Calculated properties

Q: What does r²SCAN+rVV10 give for Dy3Cd8 (space group R-3m, No. 166) (remark: 4f moments left out)?
A: The net magnetization is 0.0 μ_B/atom.

Q: What does r²SCAN give for antiperovskite La3AlN (space group Pm-3m, No. 221)?
A: The shear modulus G is 45 GPa and the E is 112 GPa.

Q: What does r²SCAN+rVV10 give for Tm2Hg (space group Pnma) (remark: 4f levels left out)?
A: The calculated band-gap energy is 0.0 eV.

Task: estimate the r²SCAN+rVV10 result for MgBe2Te3 (space group Imm2, No. 44) (temperature: 300).
Answer: maximum directional lattice thermal conductivity at 300 K from the Boltzmann transport equation with r2SCAN 27.63 W/mK, Tr(κ_L)/3 of the isotopically pure material at 300 K (BTE, r2SCAN functional) 26.72 W/mK, four-phonon (4ph) share of scattering among the phonons responsible for heat transport at 300 K from the Peierls–Boltzmann equation in r2SCAN 12.0 %, mean free path above which phonons carry half of the heat at 300 K (Boltzmann transport, r²SCAN) 99.8 nm, a-axis lattice thermal conductivity at 300 K (r2SCAN, phonon BTE) 18.46 W/mK and lattice thermal conductivity along the b axis at 300 K (BTE, r2SCAN) 27.63 W/mK